formula, system, method, remark, result
pristine RuAl(110), "C atom (bonded to 3 H and Si; one of 2 alike) of intact adsorbed SiMe2Cl2, 1.00 nm⁻² coverage", r2SCAN ΔSCF on r2SCAN+rVV10 geometries, "not checked against measurements; at best metastable, as a reacted form is lower", "initial-state part of the C 1s shift (relative to C bonded to 3 H and Si in gaseous SiMe2Cl2, after adding the adsorbate-free surface's work function) 1.11 eV"
bare (110)-oriented molybdenum surface, "C atom (bonded to 3 H and Si; one of 2 alike) of intact adsorbed SiMe2(NMe2)2, 0.89 nm⁻² coverage", r2SCAN ΔSCF on r2SCAN+rVV10 geometries, "not checked against measurements; at best metastable, as a reacted form is lower", "initial-state part of the C 1s shift (relative to C bonded to 3 H and Si in gaseous SiMe2(NMe2)2, after adding the adsorbate-free surface's work function) 2.11 eV"